Simulation summary

HSE03 run on Mo2IrSi3 (P4/mmm) finished: frequency of the lowest Γ-point optical mode (negative values denote imaginary frequencies) = 37.18 cm-1
DFT (PBEsol) run on BaAgSn (P4/nmm) finished: frequency of the lowest Γ-point optical mode (negative values denote imaginary frequencies) = 37.01 cm-1, phonon-limited basal-plane resistivity at room temperature = 46.05 μΩ cm, c-axis electron-phonon resistivity at room temperature = 601.9 μΩ cm, λ = 0.576, electron mean free path at room temperature = 3.745 nm
DFT (PBEsol) run on Y₃AuAl₃Si₂ (P6̄2m) finished: frequency of the lowest Γ-point optical mode (negative values denote imaginary frequencies) = 81.86 cm-1, phonon-limited basal-plane resistivity at room temperature = 62.51 μΩ cm, c-axis electron-phonon resistivity at room temperature = 145.9 μΩ cm, λ = 1.238, electron mean free path at room temperature = 3.193 nm
hybrid DFT (HSE06) run on NiZn5 (R32) finished: frequency of the lowest Γ-point optical mode (negative values denote imaginary frequencies) = 93.63 cm-1
MACE-MPA-0 (machine-learned potential) run on Mg₆Ag₂Pd (P3̄m1) finished: frequency of the lowest Γ-point optical mode (negative values denote imaginary frequencies) = 47.12 cm-1
optB88-vdW run on moncheite (PtTe₂) finished: frequency of the lowest Γ-point optical mode (negative values denote imaginary frequencies) = 98.03 cm-1
DFT (PBEsol) run on SrMnGe (P4/nmm), uniaxial strain ∥ [001]: -1% finished: frequency of the lowest Γ-point optical mode (negative values denote imaginary frequencies) = 83.62 cm-1
DFT (r2SCAN) run on Sr₂MgS₃ (P3̄m1) finished: frequency of the lowest Γ-point optical mode (negative values denote imaginary frequencies) = 90.80 cm-1
PET-MAD-S 1.6+D3(BJ) (machine-learned potential) run on InBiCl₆ (P312) finished: frequency of the lowest Γ-point optical mode (negative values denote imaginary frequencies) = 22.94 cm-1
DFT (PBEsol) run on ordered LuTe₀.₅S₀.₅ (R3m), constrained to the Sc₂TeS lattice finished: frequency of the lowest Γ-point optical mode (negative values denote imaginary frequencies) = 124.8 cm-1
DFT (r2SCAN) run on Sb3Al2P3As2 (Imm2) finished: frequency of the lowest Γ-point optical mode (negative values denote imaginary frequencies) = -47.62 cm-1
DFT (r2SCAN) run on Lu₂O₃ (C2/m) finished: frequency of the lowest Γ-point optical mode (negative values denote imaginary frequencies) = 51.24 cm-1, one-third of the trace of the high-frequency dielectric tensor = 4.152, directionally averaged long-wavelength refractive index = 2.038 [observed: Lu2O3 (Ia-3): electronic permittivity 4, refractive index 1.93 (ceramic, at 532 nm)]
PET-OMAD-S (machine-learned potential) run on Hg₂SnSiAs₄ (I4̄) finished: frequency of the lowest Γ-point optical mode (negative values denote imaginary frequencies) = 20.32 cm-1, mean κ_lat (T = 300 K) = 1.076 W m⁻¹ K⁻¹, lattice thermal conductivity perpendicular to the c axis at room temperature = 1.118 W m⁻¹ K⁻¹, κL,c(300 K) = 0.991 W m⁻¹ K⁻¹, κl,avg (300 K, no isotope scattering) = 1.080 W m⁻¹ K⁻¹
MACE-MPA-0+D3(BJ) (machine-learned potential) run on InSbS4 (P2/m), -1.5% uniaxial strain along [010], other dimensions held (remark: doubtful: it relaxed to a cell whose proportions differ from the given one's by over 8%) finished: frequency of the lowest Γ-point optical mode (negative values denote imaginary frequencies) = 75.80 cm-1
hybrid DFT (HSE06) run on Co₂FeAl (P4/mmm) finished: frequency of the lowest Γ-point optical mode (negative values denote imaginary frequencies) = 188.0 cm-1
DFT (LDA) run on Ni₃Sn₄ (C2/m), applied [010]–[100] shear of +3.6% finished: frequency of the lowest Γ-point optical mode (negative values denote imaginary frequencies) = 98.86 cm-1
DFT (PBEsol) run on BaPd (R3̄m) (remark: doubtful) finished: frequency of the lowest Γ-point optical mode (negative values denote imaginary frequencies) = 50.28 cm-1, phonon-limited basal-plane resistivity at room temperature = 39.64 μΩ cm, c-axis electron-phonon resistivity at room temperature = 38.70 μΩ cm, λ = 0.132, electron mean free path at room temperature = 17.01 nm
vdW-DF2 run on SrZn₅ (P6/mmm) finished: frequency of the lowest Γ-point optical mode (negative values denote imaginary frequencies) = 54.81 cm-1
PET-MAD-S 1.6 (machine-learned potential) run on CaAl₂C₂ (P3̄m1) finished: frequency of the lowest Γ-point optical mode (negative values denote imaginary frequencies) = 206.0 cm-1, mean κ_lat (T = 300 K) = 28.11 W m⁻¹ K⁻¹, lattice thermal conductivity perpendicular to the c axis at room temperature = 32.38 W m⁻¹ K⁻¹, κL,c(300 K) = 19.59 W m⁻¹ K⁻¹, κl,avg (300 K, no isotope scattering) = 28.96 W m⁻¹ K⁻¹
PET-OMat-S (machine-learned potential) run on MoSi2-type Zr2Pd (I4/mmm) finished: frequency of the lowest Γ-point optical mode (negative values denote imaginary frequencies) = 114.4 cm-1
r2SCAN+rVV10 run on PdNb₂Te₆ (C2/m) finished: frequency of the lowest Γ-point optical mode (negative values denote imaginary frequencies) = 49.55 cm-1
DFT (PBEsol) run on Pb₂CdSnSe₄ (R3̄m) finished: frequency of the lowest Γ-point optical mode (negative values denote imaginary frequencies) = 41.60 cm-1
DFT (r2SCAN) run on CsAuF6 (R-3), -3% biaxial strain in the (10-10) plane, other dimensions held finished: frequency of the lowest Γ-point optical mode (negative values denote imaginary frequencies) = 70.78 cm-1, one-third of the trace of the high-frequency dielectric tensor = 2.551, directionally averaged long-wavelength refractive index = 1.597
PET-OMat-S (machine-learned potential) run on MgGa₂SnN₄ (I4̄2m) finished: frequency of the lowest Γ-point optical mode (negative values denote imaginary frequencies) = 168.2 cm-1